{"formula": "amorphous InGaZnO4 with a low mass density of 5.24 g cm⁻³", "case": "O atom (bonded to 2 In, 1 Ga and 1 Zn; 2.58 Å from the defect) at interstitial H (charge -1; as H on metal; nearest metals In at 1.8 Å, In at 1.9 Å, Zn at 2.8 Å, Zn at 3.0 Å and Zn at 3.3 Å)", "xc": "r²SCAN", "remark": "not checked against measurements; a learned potential made the glass; usually not the lowest form at this charge; includes a lasting rearrangement of the glass; without the cell's charged background, about 0.2 eV higher per unit of positive charge; with the core hole its sign may differ", "initial-state O 1s core-level binding energy shift relative to the O average in the defect-free film [eV]": -0.07, "O 1s binding energy shift in the initial-state approximation, relative to the same atom without the defect [eV]": 0.26}